Simulation summary

diffusion of the pair of substitutional Si and a vacancy on Al sites along the Σ11 (113)[1-10] symmetric tilt grain boundary in L12 Al3Sc by r2SCAN (remark: not checked against measurements) => segregation energy from the same defect in bulk Al3Sc (negative if bound) -0.17 eV